protonolysis reaction SiCl4(g) + (CH3)2NNH2(g) → SiCl3NHN(CH3)2(g) + HCl(g)
functional: ωB97M-V//ωB97X-D3(BJ)
Eckart tunnelling correction κ for the highest-energy TS at 100 °C: 1
Eckart tunnelling correction κ for the highest-energy TS at 200 °C: 1
Eckart tunnelling correction κ for the highest-energy TS at 300 °C: 1
Eckart tunnelling correction κ for the highest-energy TS at 400 °C: 1

RuO<sub>2</sub>/o-Hf<sub>0.5</sub>Zr<sub>0.5</sub>O<sub>2</sub>/RuO<sub>2</sub> stack in short circuit ((001)-oriented Pca2_1 film, O-terminated (100) electrodes), 8 cation planes thick, ordered alloy, rutile RuO2 strained to fit the film, abrupt single-domain model, polarization counted from cubic fluorite, with 1/2 N added for each outermost cation at its top interface
functional: LDA on r2SCAN+rVV10 geometries
remark: not checked against measurements; sensitive to spin; such voltages were far off in lab checks, mostly with the wrong sign
built-in voltage V<sub>bi</sub> (top minus bottom electron barrier, D = 0): 0.60 V

zincite (zinc(II) oxide), Tc replacing Zn, charge +3, spin 1, about C3v symmetry, nucleus: Tc with 5 O at 1.83 to 2.11 Å, part of the defect and with the most spin
functional: PBEsol on HSE06 geometries
integrated spin magnetization in the atom's Voronoi volume: 1.381 electrons

Ru(10-10) with 1.1 O per nm² on its terrace, etch step *RuO2 + *O → RuO3(g) (the Ru is an adatom, and takes O from the terrace), 0.92 nm² cell
functional: r2SCAN+rVV10
remark: not checked against measurements; its electronic state is in doubt; r2SCAN+rVV10's magnetism here may be an artefact
ΔE<sub>rxn</sub> including desorption of the products: 7.58 eV
ΔE<sub>rxn</sub> before desorption of the products: 0.64 eV
energy of the desorbed gaseous product relative to its adsorbed state: 6.93 eV

tetragonal (P4mm) KNbO<sub>3</sub>(001) sandwiched between short-circuited Rh(001) electrodes, single-domain slab of 16 cation layers, bottom plane NbO<sub>2</sub>, top plane KO, fcc Rh constrained to the slab's in-plane lattice, abrupt contacts, initially downward polarization spontaneously reversed to upward
functional: RPBE on r2SCAN+rVV10 geometries
remark: not checked against measurements; a band edge is near the Fermi level in r2SCAN+rVV10, so carriers may spill into the film
out-of-plane E-field in the film (negative if depolarizing): -0.4 MV/cm

cubic diamond (C), Ga<sub>C</sub> defect, charge +1, spin 1, about C3v symmetry, nucleus: C with 4 C at 1.49 to 1.56 Å, 1.49 Å from the atom with the most spin, mean of 3 alike
functional: DFT-HSE06
remark: probably depends on the cell's size
A<sub>iso</sub>(¹³C): -5.18 MHz
axial component b of the carbon-13 hyperfine tensor (A∥ = a + 2b): 1.19 MHz
integrated spin magnetization in the atom's Voronoi volume: 0.009 electrons
site-projected net spin of s character (PAW sphere): -0.001 electrons
p contribution to the site's PAW-sphere spin magnetisation: 0.005 electrons

reaction PtF<sub>6</sub>* → PtF<sub>5</sub>* + F* on Si-terminated PtSi(011) (axes b < a < c) precovered with 17.7 Pt per nm², 1.58 nm² of surface per periodic cell
functional: rev-vdW-DF2
d(Pt–F) at the transition state for the bond being cleaved: 2.39 angstrom
modulus of the imaginary harmonic frequency of the transition structure on a rigid slab: 172 cm^-1
net charge on the adsorbate at the saddle point (Bader partitioning): -1.43 e
ΔE<sub>ZPE</sub>‡ for the forward reaction: -0.02 eV

AlI<sub>3</sub> on Al/Sc-terminated Al<sub>3</sub>Sc(111) with preadsorbed acac (2.5 nm⁻²), 2.03 nm² cell, acac: acetylacetonate
functional: r2SCAN+rVV10//rev-vdW-DF2
remark: the same calculation in rev-vdW-DF2 missed its lab check on clean surfaces; the layer rearranges into a higher form than its reference, and a lower one may exist; an adsorbed state may be short-lived
E<sub>ads</sub> (negative if bound): -1.66 eV

an O vacancy near the interface of SiO2 on the polar faces of Al0.25Ga0.75N, 5.8 Å into the amorphous SiO2 from interface 2, the N face, (000-1), of Al0.25Ga0.75N against SiO2, at a site bonded to 2 Si
functional: DFT-r2SCAN
remark: one site in one model; a nearby site is lower; a lower state of another sort isn't counted; not converged with the cell's size; the same calculation in HSE06 missed its lab check
ε(+2/0) − E<sub>VBM</sub>, Al<sub>0.25</sub>Ga<sub>0.75</sub>N: 0.68 eV

clean (010)-oriented NiSi surface (Pnma convention, b shorter than a and c), surface Ni atom (bonded to 4 Si, and to C of the adsorbate; 0.1 Å above the adsorbate-free surface's top heavy atom) beside intact adsorbed CpH, adsorbed at an areal density of 0.89/nm²
functional: r2SCAN on r2SCAN+rVV10 geometries
remark: the thin slab distorts; the surface is metastable, as it has a lower form
Ni Bader charge (ground state): -0.40 e
Bader charge on Ni in the core-hole state, including the charge of the hole: -0.01 e

interstitial-type Ag defect near the boundary of non-crystalline HfO<sub>2</sub> on non-crystalline InGaZn<sub>4</sub>O<sub>7</sub>, 3.7 Å into the amorphous InGaZn4O7 from interface 2, bonded to 4 O at charge +5, bonded to 3 O + 3 Zn at charge +1, Fermi level at the VBM of amorphous InGaZn4O7, against fcc Ag
functional: DFT-r2SCAN
remark: one site in one model; not checked against measurements
formation energy for a defect charge of +1: -0.52 eV

GaN(10-10), with one OH on each top Ga and one H on each top N, recoil ejection of NH from the surface, kick along the outward normal to the group NH as a whole, which has 3 N-Ga bonds to the surface and whose N lies 2.22 Å below the highest atom, 0.99 nm² cell at 0 K
functional: r2SCAN+rVV10 on r2SCAN geometries
remark: not checked against measurements
energy cost of removing a neutral NH group with both fragment and surface held rigid: 6.72 eV

4H-CSi, Mg<sub>Si</sub>-Al<sub>Si</sub> pair, 4H polytype, charge 0, spin 3/2, on the hexagonal site of Si and the quasi-cubic site of Si, about Cs symmetry, nucleus: Al with 4 C at 1.96 to 1.99 Å, part of the defect, 1.96 Å from the atom with the most spin
functional: DFT-HSE06
²⁷Al quadrupolar coupling constant: 4.51 MHz
η<sub>EFG</sub>: 0.07
integrated spin magnetization in the atom's Voronoi volume: 0.010 electrons
site-projected net spin of s character (PAW sphere): -0.003 electrons
p contribution to the site's PAW-sphere spin magnetisation: 0.002 electrons
d contribution to the site's PAW-sphere spin magnetisation: 0.008 electrons

hexagonal La<sub>2</sub>O<sub>3</sub>, Sb<sub>La</sub> defect, overall spin moment 0 μB when the defect charge is +2, 1 μB when it is +1, metastable arrangement when it is +1
functional: HISS
remark: one charge is never the lowest (negative U); one vibration describes it poorly; the host also self-traps holes; such barriers missed their lab check, and real ones can be far lower
classical hole trapping barrier from configuration-coordinate potential energy curves, defect charge +1 before capture: 0.62 eV
Marcus barrier for valence-band hole capture by the +1 charge state: 0.34 eV

Al7BN8 (space group Cm), Er on Al's site, an ordered alloy, on the 4b site with 4 N neighbours at a mean 1.90 Å
functional: DD-RSH-CAM
remark: this charge state isn't settled
minimum Er–N interatomic distance in charge state -2: 2.17 angstrom
off-centre displacement of the Er atom at charge -2: 0.17 angstrom

amorphous In-Ga-O with In:Ga = 1:2, In atom (bonded to 6 O; to 5 O without the defect; 2.47 Å from the defect) at an O vacancy holding two H (charge +2; as one H on metal and a hydroxyl; the missing O was bonded to 1 In and 2 Ga; nearest metals Ga at 1.9 Å, In at 2.2 Å, Ga at 2.5 Å, Ga at 2.8 Å and Ga at 3.6 Å)
functional: LAK on r2SCAN geometries
remark: such values missed their lab check, which had only other elements; a learned potential made the glass
quadrupole coupling constant C_Q of ¹¹⁵In: -201 MHz

amorphous Ta3N5, reaction Ta-N + NH3 → Ta-NH2 + H-N of one molecule with one Ta-N bond, at one 2.04 Å bond picked as typical, with the attacked Ta bonded to 6 N, and the leaving N to 4 Ta at angles of 99°, 112° and 127° to the bond
functional: r2SCAN+rVV10
remark: this method missed its lab check on reaction energies; a learned potential made the glass; other bonds change too; the search is unsure in glasses with a metal; the attacked bond doesn't fully break
ΔE<sub>r</sub> with respect to the isolated gas molecule and the empty glass host (exothermic if < 0): 1.13 eV

monoclinic HfO<sub>2</sub> (-111) surface after fluorination (18.3 × 10¹⁴ F atoms/cm²), N atom (bonded to 2 C and Hf, and to Hf of the surface) of intact adsorbed Hf(NEtMe)4, adsorbed at an areal density of 0.76/nm²
functional: PBEsol ΔSCF on r2SCAN+rVV10 geometries
remark: not checked against measurements; the surface is metastable, as it has a lower form; a bond of the surface opens
N 1s core-level shift relative to N bonded to 2 C and one Hf in gas-phase Hf(NEtMe)4: 2.19 eV

AlAs, O<sub>As</sub> defect, charge +1, C3v symmetry, atom: the defect's O, with 3 Al as neighbours
functional: DFT-r2SCAN
remark: the structure may be metastable in r2SCAN
highest local vibrational mode (LVM) frequency with only this atom allowed to move: 415 cm^-1
Einstein-oscillator wavenumber ν̃_E for one atom vibrating along its second-stiffest axis in an otherwise rigid lattice: 414 cm^-1
ν̃_E (softest axis, all other atoms fixed): 308 cm^-1

Ir (space group Fm-3m), random substitution of iridium by zinc, 12.0 defects per 100 lattice sites
functional: DFT-PBEsol
typical spacing from one zinc atom to the closest other zinc atom: 2.70 angstrom
typical distance d(Zn–Ir) to the closest Ir atom: 2.69 angstrom
typical spacing from one iridium atom to the closest other iridium atom: 2.68 angstrom

Au self-diffusion along the Σ5 (001) twist grain boundary in fcc Au
functional: DFT-PBEsol
remark: the same calculation in r2SCAN missed its lab check; may depend on the cell's width
self-interstitial formation energy in Au: 0.70 eV

amorphous In-Zn-O with In:Zn = 5:1, O atom (bonded to 3 In and 1 Zn; 3.84 Å from the defect) at interstitial H (charge -1; as a hydroxyl; nearest metals Zn at 2.2 Å, In at 2.3 Å, In at 2.6 Å, In at 2.8 Å and In at 3.4 Å)
functional: HSE06 on r2SCAN geometries
remark: such values missed their lab check; a learned potential made the glass; it may ionize in a larger cell; metals trap two of the electrons, and in HSE06 such forms are almost never as stable as charge +1
nuclear quadrupole coupling constant C_Q of ¹⁷O: -2.95 MHz

quartz (O<sub>2</sub>Si) (space group P3<sub>2</sub>21), F<sub>i</sub>-Hf<sub>Si</sub> pair, overall spin moment 1 μB when the defect charge is 0, 0 μB when it is -1, metastable arrangement when it is -1
functional: DFT-HSE06
ε(0/−1) − E<sub>v</sub>: 1.98 eV
E<sub>c</sub> − ε(0/−1): 5.84 eV

amorphous indium gallium zinc oxide with an atomic ratio of In:Ga:Zn = 4:2:3, random O atom, without defects
functional: r2SCAN with half a core hole
remark: such values missed their lab check; a learned potential made the glass
O K-edge XANES onset at 0.25 Mb (mean of the 4 sites with 2 In and 1 Zn nearest neighbours, broadened by 1 eV, energy scale aligned to the measured ZnO peak): 531.30 eV
O K-edge XANES onset at 0.25 Mb (mean of the 3 sites with 2 In and 2 Zn nearest neighbours, broadened by 1 eV, energy scale aligned to the measured ZnO peak): 531.50 eV
O K-edge XANES onset at 0.25 Mb (mean of the 5 sites with 3 In and 1 Zn nearest neighbours, broadened by 1 eV, energy scale aligned to the measured ZnO peak): 531.41 eV
O K-edge XANES onset at 0.25 Mb (mean of the 7 sites with 1 In and 2 Ga nearest neighbours, broadened by 1 eV, energy scale aligned to the measured ZnO peak): 532.40 eV
photon energy at which the O K-edge absorption cross-section rises to 0.25 Mb (mean of the 9 sites where the absorber is bonded to 1 In, 1 Ga and 1 Zn, 1 eV broadening, calibrated on the experimental ZnO peak): 531.74 eV
spectral center of mass of the oxygen K-edge XAS within 528–548 eV, after 1 eV broadening and alignment to the measured ZnO peak, mean over 48 sites: 538.78 eV

one-layer CuSbP<sub>2</sub>S<sub>6</sub> sheet adopting the CuInP<sub>2</sub>S<sub>6</sub> structure, undistorted form, cell fixed to the polar phase
functional: DFT-r2SCAN
remark: not checked against measurements
energy measured from the polar state: 308.20 meV per 10-atom cell

In_P near the pseudomorphic In<sub>0.5</sub>Ga<sub>0.5</sub>As/InP(001) heterointerface, 5.2 Å from the interface 1 plane, in InP, coordinated to 4 In
functional: DFT-HSE06
remark: one site in one model; one charge is only metastable; not converged with the cell's size; this method missed its lab check
trap energy E<sub>T</sub> − E<sub>v</sub> in In<sub>0.5</sub>Ga<sub>0.5</sub>As band-edge reference, vertical transition +2 → +1: 0.08 eV
E<sub>rel</sub> (q: +2 → +1, after the vertical transition): 0.29 eV
mass-weighted structural difference between the equilibrium geometries in charge states +2 and +1: 5.8 amu^½ Å

H/Si(110) surface, H-covered everywhere but the reaction site, reaction C2H2(g) → C2H2* (addition to dangling bonds; one C atom bonds to each site) at two top atoms that face each other across a trough (bare Si and bare Si), cell cross-section 1.25 nm² parallel to the surface
functional: rev-vdW-DF2//r2SCAN+rVV10
remark: not checked against measurements; its electronic state is in doubt
adsorption energy before reaction, E(adsorbed) − E(separated): -0.15 eV

amorphous InGaZnO<sub>4</sub> with a surface OH density of 6.9 nm⁻², band of the Ga-O stretch of OH bonded to Ga and W (mixed with the antisymmetric W-F stretch of F bonded to W; Ga-F stretch of F bonded to Ga and W; one mode per cell) at the reacting site after the step O-H* + WF6 → O-WF5* + HF, cell covering 1.2 square nanometres
functional: DFT-PBEsol
remark: not checked against measurements; one small patch, and a learned potential made the glass; the product may have lower forms
IR intensity per cell with the field normal to the surface: 3.2 km/mol

beta-N<sub>4</sub>Si<sub>3</sub> (space group P6<sub>3</sub>/m), Si<sub>N</sub>-Al<sub>Si</sub> pair, charge +1, spin 1/2, on the N site with 3 Si at a mean 1.73 Å, about C1 symmetry, nucleus: N with 2 Si at 1.68 to 1.71 Å and 1 Al at 1.79 Å, 2.67 Å from the atom with the most spin
functional: DFT-HSE06
remark: this charge is never the stable one
smallest-magnitude principal value of the ¹⁴N hyperfine tensor: 21.0 MHz
¹⁴N principal hyperfine coupling constant (middle by magnitude): 21.2 MHz
principal ¹⁴N hyperfine coupling constant of largest magnitude: 36.5 MHz
core-polarization correction to the ¹⁴N Fermi-contact hyperfine coupling: -4.68 MHz

ordered Hf<sub>0.5</sub>Zr<sub>0.5</sub>O<sub>2</sub> (space group Pc), Rh<sub>Hf</sub> defect, polar orthorhombic phase, Hf and Zr in alternate (001) planes, charge +1, spin 1, about C1 symmetry, nucleus: Zr with 7 O at 2.06 to 2.28 Å, 3.64 Å from the atom with the most spin
functional: DFT-HSE06
integrated spin magnetization in the atom's Voronoi volume: 0.005 electrons
site-projected net spin of s character (PAW sphere): 0.002 electrons
p contribution to the site's PAW-sphere spin magnetisation: 0.001 electrons
d contribution to the site's PAW-sphere spin magnetisation: 0.003 electrons

one H atom on free-standing monolayer 1H-WSe<sub>2</sub> lacking two Se atoms, one from each face and as near each other as possible
functional: RPBE-D3(0) on r2SCAN+rVV10 geometries
remark: r2SCAN+rVV10 missed the one such barrier measured; partly strain, at r2SCAN+rVV10's lattice constant
transition-state energy for permeation relative to the free atom: -1.79 eV
energy relative to ½ H<sub>2</sub> at the transition state for passing through: 0.49 eV

ordered GeSe<sub>0.75</sub>S<sub>0.25</sub> (space group P-1), P<sub>S</sub> defect, ordered alloy
functional: DFT-HSE06
remark: may be too deep; not checked against measurements
ε(0/−1) − E<sub>v</sub>: 0.17 eV
E<sub>c</sub> − ε(0/−1): 1.29 eV